Calculations on Ca2Pd3 in Cmce, orthorhombic with DFT (PBEsol) yield a θD from the mean sound velocity of 260.7 K.

Calculations on the (100) face of marcasite-type NiSe2 in Pnnm, orthorhombic (9.7 Å film) with DFT (r2SCAN) yield an E_surf of 0.7 J/m2.

With DFT (r2SCAN), we obtain for WInO4 in P21/c, monoclinic a formation energy of -2.0 eV/atom.

With DFT (r2SCAN), we obtain for a neutral Li vacancy (site 3 of 3) in Li2TaO3 in C2/m (36-atom cell) an average nearest-neighbor outward relaxation at the defect site of 0.072 Å and a maximum change in position of a host atom of 0.145 Å.

With DFT (PBEsol), we obtain for the (110) face of MnRhCoZn in F-43m, cubic (8.2 Å film) (remark: doubtful) a work function φ of 4.7 eV.

With DFT (r2SCAN), we obtain for the point defect Sc_Sb^{×} in Sc4SbS3 in P63/mmc, hexagonal (48-atom cell) an average nearest-neighbor outward relaxation at the defect site of 0.176 Å and a maximum change in position of a host atom of 0.214 Å.

With B1WC, we obtain for K replacing Rb in cubic Rb2LiAlH6 in Fm-3m, No. 225 (1 in 8) a calculated largest eigenvalue gap in the neighborhood of the Fermi level of 3.240 eV and a calculated ε(lowest unoccupied) − ε(highest occupied) of 3.240 eV.

Calculations on the point defect Pb_Sn in Cu2ZnSnS4 in Pmn21, orthorhombic (1 in 4) with DFT (PBEsol) yield an energy of substitution of 0.9 eV.